We ran r2SCAN on the Liᵢ-C_O associate in quartz (SiO₂) (space group P3₂21, no. 154) (charge -1, C1 symmetry, atom: the defect's C, with 3 Si as neighbours) and found that its single-atom (Einstein) wavenumber (stiffest axis, with all other atoms held) is 1017 cm-1, its single-atom (Einstein) wavenumber (middle axis, with all other atoms held) is 946 cm-1 and its single-atom (Einstein) wavenumber (softest axis, with all other atoms held) is 406 cm-1.